Simulation summary

Q: What does AM05 give for a sheet of ZrPI (#156) (3-layer) (remark: doubtful)?
A: The work function φ is 6.24 eV.

Q: What does PBEsol give for the (001) B20 NiSi surface (8.9 Å thick layer)?
A: The work function φ is 4.80 eV.
When NiSi (Pnma) is measured, the work function is 4.7 eV.

Q: What does LDA give for the (001) W2MoSi6 surface (#21) (13.3 Å thick layer)?
A: The work function φ is 4.39 eV.

Task: estimate the PBEsol result for the (11-20) surface of ZrNbCN (R3m) (9.6 Å film).
Answer: work function φ 3.28 eV

Task: estimate the LDA result for the (110) MnAu4 surface (#87) (13.6 Å thick layer).
Answer: work function φ 4.97 eV

Q: What does PBE+D3(BJ) give for a sheet of ZrTe2 (#164) (5-layer)?
A: The work function φ is 4.86 eV.

Q: What does PBE give for the (110) FeNiZnSn surface (#99) (8.6 Å thick layer)?
A: The work function φ is 4.35 eV.

Q: What does HSE06 give for a (110) film of InN (film thickness ~8 Å) (remark: doubtful: this k-mesh is coarse for a metal)?
A: The work function φ is 4.77 eV.